Calculations on the (110) facet of Mo-Rh-Ga compound MoRh5Ga4 (P4/mmm, #123) (film 8.1 angstroms in thickness) with r2SCAN+rVV10 yield a surface energy of 2.04 J/m².

With SevenNet-l3i5 (machine-learned potential), we obtain for Al5N2PSbAs (Cm, #8) a shear modulus (Hill average) of 28.41 GPa, a Young's modulus (Hill average) of 74.84 GPa, a highest zone-centre vibration of the computed cell of 522.0 cm⁻¹, a Poisson's ratio (Hill average) of 0.317, a longitudinal speed of sound in a polycrystal of 5.310 km/s and a transverse speed of sound in a polycrystal of 2.748 km/s.

With WC, we obtain for the (010) facet of IrPtGe2 (iridium platinum germanide) (P2_1/m, #11) (film 5.5 angstroms in thickness) (remark: doubtful) a density of states within about 0.2 eV of the Fermi level of 0.503 states/eV per atom.

With r²SCAN, we obtain for Ta substituting for Hf in MgHf2Ga9 (P4/mmm) (1 in 8) a substitution energy of 1.36 eV.